Simulation summary

| Crystal | Case | Functional | Remark | Binding energy to the surface (negative if bound) [eV] |
|---|---|---|---|---|
| CF$_4$ adsorbed on Si-CH$_3$-terminated a-SiO$_2$ (4.1 Si-CH$_3$ nm⁻²) | molecular adsorption, coverage 0.69 nm⁻² | HSE06-D3//r2SCAN+rVV10 | not checked against measurements; one small patch, and a learned potential made the glass | -0.25 |
| AlMeCl2 adsorbed on bare Si(100), with buckled dimers (p(2×2)) | molecular adsorption, coverage 0.85 nm⁻² | HSE06-D3//r2SCAN+rVV10 | the same calculation in r2SCAN+rVV10 missed its lab check; counts from the monomer, though the vapour can be largely dimers; at best metastable, as a reacted form is lower in r2SCAN+rVV10 | -2.31 |
| EtOH adsorbed on fluorinated α-Al2O3(0001), with 15.3 bridging F per nm² | molecular adsorption, coverage 0.73 nm⁻² | r2SCAN+rVV10 | not checked against measurements | -0.29 |